indium phosphide InP (space group F-43m), sulfur on the phosphorus site at the undissociated screw dislocation, Burgers vector 1/2⟨110⟩, line along ⟨110⟩, core structure: glide set, reconstructed with a double period, one defect per 16.7 Å of line / r2SCAN meta-GGA (remark: this method missed its lab check in Si; the core shifts or is rebuilt, so it depends on the defects' spacing) / binding energy to the dislocation (positive if they attract, charge +1) 0.36 eV
added Mg atom in a-Ta₄N₅, inserted into the largest voids, then relaxed, average over sites / PBEsol on r²SCAN geometries (remark: the same calculation in r2SCAN missed its lab check; a learned potential made the glass; the glass settled further at some sites; an estimate, as the glass settled further at some sites; other atoms move most in some hops; single hops understate the barrier to diffusion) / solution energy at the easiest hop's saddle (against bulk Mg) 0.82 eV